Computed values

AuGe$_2$LaPd, (100) thin film, about 9 Å thick (on the ordered crystal's own axes), with Ag for the outermost Au by DFT (PBEsol) => near-Fermi-level density of states (DOS, window half-width ≈ 0.2 eV) 0.617 states/eV per atom
SbAsTe3 (Pnma), Pb substituting for As, 1 in 8 by r2SCAN+D3(BJ) => lattice parameter a 10.32 Å, cell parameter along the b axis 4.152 Å, lattice parameter c 14.88 Å, mean dopant-site bond length (CN = 6) 3.122 Å, volumetric strain based on volume per atom 1.333 %
C$_4$Nb$_3$Ta$_3$W$_2$ (P3m1), point defect $\mathrm{Zr_{Ta}}$ (site 2 of 3), 1 in 12 by SCAN+rVV10 (remark: doubtful: it includes the strain energy of another functional's geometry) => substitution energy -0.12 eV
V6SnGe (Pm-3), Sb substituting for Sn, 1 in 4 by rMGGAC => near-Fermi-level density of states (DOS, window half-width ≈ 0.4 eV) 1.189 states/eV per atom
Ca2Mg5Y (I4/mmm), (100) surface, 13.3 Å film by DFT-LDA (remark: doubtful: it includes the strain energy of another functional's geometry) => specific surface energy 0.77 J/m²
Au$_2$In$_2$Sn (P2$_1$/m), (010) slab, 4.7 Å film by HSE06 hybrid DFT (remark: doubtful: it includes the strain energy of another functional's geometry) => specific surface energy 0.64 J/m²
Al$_2$Y$_3$ (P4/mbm), point defect $\mathrm{H_{i}}^{0}$, 30-atom cell, Al-rich by r2SCAN meta-GGA => E$_{form}$ -1.00 eV
AgInPdZn (F-43m), point defect $\mathrm{Ni_{Zn}}$, 1 in 8 by DFT (PBEsol) => near-Fermi-level density of states (DOS, window half-width ≈ 0.4 eV) 0.311 states/eV per atom